Computed values

double perovskite Ca2AlNbO6 (0 1 0) surface, slab thickness = 5.4 Å | r²SCAN | surface energy γ 1.28 J/m2
Y4AgIn (1 1 0) surface (P4/mmm), slab thickness = 5.0 Å | LDA (remark: doubtful: it includes the strain energy of another functional's geometry) | surface energy γ 1.16 J/m2
face-centered cubic Ag (3 1 1) surface, slab thickness = 15.9 Å | BLYP (remark: doubtful: it includes the strain energy of another functional's geometry) | surface energy γ 0.44 J/m2 [measured: Ag (Fm-3m): mean surface energy 1.14 J/m²]
YAu3Ga2 (1 0 0) surface (C2/m), slab thickness = 7.6 Å | HSE06 (remark: doubtful: it includes the strain energy of another functional's geometry) | surface energy γ 1.09 J/m2
Ga6P2As3Sb (Cm), (010) surface, 12.0 Å film | mBEEF (remark: doubtful: it includes the strain energy of another functional's geometry) | surface energy γ 0.60 J/m2
Y2IrIn (P4/mmm), (110) surface, 4.9 Å film | BEEF-vdW (remark: doubtful: it includes the strain energy of another functional's geometry) | surface energy γ 0.97 J/m2
KAuTe2 (P4/mbm), (100) surface, 16.1 Å film | PET-OMAD-S (machine-learned potential) | surface energy γ 0.13 J/m2
SrTiO3 (1 0 0) surface (P2_1/m), slab thickness = 16.1 Å | GGA-PBEsol | surface energy γ 0.96 J/m2
TiPdGe (11-20) surface (P-6m2), slab thickness = 4.3 Å | LDA (remark: doubtful: it includes the strain energy of another functional's geometry) | surface energy γ 1.88 J/m2
fcc Ir (Fm-3m), (311) surface, 13.9 Å film | r²SCAN | surface energy γ 3.16 J/m2
CuAl8 (1 0 0) surface (I4/mmm), slab thickness = 8.4 Å | r²SCAN | surface energy γ 1.09 J/m2
Pb5Se2Te3 (11-20) surface (R-3m), slab thickness = 6.7 Å | r²SCAN | surface energy γ 0.47 J/m2
ZnPbF6 (10-10) surface (R-3), slab thickness = 7.6 Å | GGA-PBEsol | surface energy γ 0.55 J/m2
YGe (1 0 0) surface (Pnma), slab thickness = 11.8 Å | GGA-PBEsol | surface energy γ 1.69 J/m2
Pt5PdCu4 (P4/mmm), (110) surface, 7.7 Å film | EAM (force field) | surface energy γ 2.37 J/m2
CuAl3 (11-20) surface (R-3m), slab thickness = 7.0 Å | MACE-MPA-0 (machine-learned potential) | surface energy γ 0.97 J/m2
MgScGa (1 1 0) surface (F-43m), slab thickness = 9.0 Å | MACE-MPA-0 (machine-learned potential) | surface energy γ 1.01 J/m2
Y4IrAg3 (P4/mmm), (110) surface, 4.9 Å film | vdW-DF-C09 (remark: doubtful: it includes the strain energy of another functional's geometry) | surface energy γ 1.37 J/m2
Cd3Hg2S4Se (1 0 0) surface (I-4m2), slab thickness = 6.3 Å | PET-MAD-S 1.6+D3(BJ) (machine-learned potential) | surface energy γ 0.51 J/m2
CuSnSb (1 1 0) surface (F-43m), slab thickness = 6.9 Å | WC (remark: doubtful: it includes the strain energy of another functional's geometry) | surface energy γ 0.53 J/m2
V3CrAl2C2 (11-20) surface (P3m1), slab thickness = 5.7 Å | GGA-PBEsol | surface energy γ 3.10 J/m2
ScAuZnIn (1 1 0) surface (F-43m), slab thickness = 4.7 Å | r²SCAN+SOC (remark: doubtful: it includes the strain energy of another functional's geometry) | surface energy γ 0.97 J/m2
BaAgSF (1 0 0) surface (P4/nmm), slab thickness = 8.4 Å | BEEF-vdW (remark: doubtful: it includes the strain energy of another functional's geometry) | surface energy γ 0.63 J/m2
TiPd2Au4 (C2/m), (100) surface, 13.5 Å film | mBEEF (remark: doubtful: it includes the strain energy of another functional's geometry) | surface energy γ 1.30 J/m2